DFT results

## O-covered W(110) (0.50 ML, threefold sites, 2×1), surface W atom (bonded to H, O and 10 W, and to S of the adsorbate; 1.1 Å below the adsorbate-free surface's top heavy atom) beside reacted EtSH (split into C2H5S (on W) and H (on W)), surface concentration Γ = 0.88 nm⁻²
r²SCAN on r²SCAN+rVV10 geometries results
remark: other products may be lower
ground-state Bader charge of W: 0.69 e
Bader atomic charge q(W) in the core-hole final state, hole charge counted: 0.12 e